DFT results

At the DFT (r2SCAN) level, cubic NbMnSb [No. 216] shows a shear modulus of 70.2 GPa, a Young's modulus of 174 GPa, a Poisson ratio of 0.24, a density of 7.96 g/cm³, a hydrostatic bulk modulus of 110 GPa and a universal anisotropy index of 0.00. At the DFT (r2SCAN) level, tetragonal ScMgCu4Al2 [No. 123] shows a shear modulus of 51.8 GPa, a Young's modulus of 134 GPa, a Poisson ratio of 0.30, a density of 5.48 g/cm³, a hydrostatic bulk modulus of 111 GPa and a universal anisotropy index of 0.89. According to DFT (r2SCAN), orthorhombic Na2UTeO7 [No. 40] has a shear modulus of 48.7 GPa, a Young's modulus of 123 GPa, a Poisson ratio of 0.26, a density of 5.89 g/cm³, a hydrostatic bulk modulus of 80.9 GPa and a universal anisotropy index of 0.52. According to DFT (r2SCAN), monoclinic CaBi(BF4)F6 [No. 14] has a shear modulus of 14.5 GPa, a Young's modulus of 37.9 GPa, a Poisson ratio of 0.31, a density of 4.13 g/cm³, a hydrostatic bulk modulus of 29.7 GPa and a universal anisotropy index of 2.3. According to DFT (r2SCAN), monoclinic La2IrAuGa [No. 11] has a shear modulus of 13.4 GPa, a Young's modulus of 37.7 GPa, a Poisson ratio of 0.41, a density of 10.1 g/cm³, a hydrostatic bulk modulus of 63.3 GPa and a universal anisotropy index of 3.1. According to r2SCAN+rVV10, Mg(H2PO4)2·2H2O [P21/c] has a shear modulus of 29.7 GPa, a Young's modulus of 74.7 GPa, a Poisson ratio of 0.26, a density of 2.31 g/cm³, a hydrostatic bulk modulus of 47.8 GPa and a universal anisotropy index of 0.65. At the DFT (r2SCAN) level, CoNi5 [Amm2] shows a shear modulus of 87.9 GPa, a Young's modulus of 233 GPa, a Poisson ratio of 0.33, a density of 9.25 g/cm³, a hydrostatic bulk modulus of 223 GPa and a universal anisotropy index of 0.37. At the DFT (r2SCAN) level, hexagonal YRu6As4 [No. 187] shows a shear modulus of 102 GPa, a Young's modulus of 264 GPa, a Poisson ratio of 0.30, a density of 9.81 g/cm³, a hydrostatic bulk modulus of 217 GPa and a universal anisotropy index of 0.06. According to DFT (r2SCAN), monoclinic BaSrPdO3 [No. 12] has a shear modulus of 51.8 GPa, a Young's modulus of 133 GPa, a Poisson ratio of 0.28, a density of 6.45 g/cm³, a hydrostatic bulk modulus of 98.6 GPa and a universal anisotropy index of 0.56. At the DFT (r2SCAN) level, orthorhombic Y3PdN [No. 63] shows a shear modulus of 21.7 GPa, a Young's modulus of 60.5 GPa, a Poisson ratio of 0.39, a density of 6.13 g/cm³, a hydrostatic bulk modulus of 92.5 GPa and a universal anisotropy index of 20. At the DFT (r2SCAN) level, hexagonal Sc3RhIr2Sn3 [No. 189] shows a shear modulus of 57.4 GPa, a Young's modulus of 151 GPa, a Poisson ratio of 0.32, a density of 9.68 g/cm³, a hydrostatic bulk modulus of 129 GPa and a universal anisotropy index of 1.1. At the DFT (r2SCAN) level, rhombohedral Sc4PdAu2Zn [No. 166] shows a shear modulus of 41.9 GPa, a Young's modulus of 111 GPa, a Poisson ratio of 0.33, a density of 8.23 g/cm³, a hydrostatic bulk modulus of 108 GPa and a universal anisotropy index of 0.41. At the DFT (r2SCAN) level, tetragonal Co3CuGa4 [No. 123] shows a shear modulus of 71.9 GPa, a Young's modulus of 189 GPa, a Poisson ratio of 0.31, a density of 8.96 g/cm³, a hydrostatic bulk modulus of 165 GPa and a universal anisotropy index of 0.93. At the DFT (r2SCAN) level, monoclinic Hf2TiNi3PdAs4 [No. 6] shows a shear modulus of 66.6 GPa, a Young's modulus of 173 GPa, a Poisson ratio of 0.30, a density of 9.36 g/cm³, a hydrostatic bulk modulus of 145 GPa and a universal anisotropy index of 0.12. At the DFT (r2SCAN) level, trigonal Ta4Au2CN [No. 164] shows a shear modulus of 94.8 GPa, a Young's modulus of 251 GPa, a Poisson ratio of 0.32, a density of 16.2 g/cm³, a hydrostatic bulk modulus of 236 GPa and a universal anisotropy index of 0.02. At the DFT (r2SCAN) level, tetragonal TiNi6Zn [No. 123] shows a shear modulus of 95.1 GPa, a Young's modulus of 247 GPa, a Poisson ratio of 0.30, a density of 8.63 g/cm³, a hydrostatic bulk modulus of 203 GPa and a universal anisotropy index of 0.95.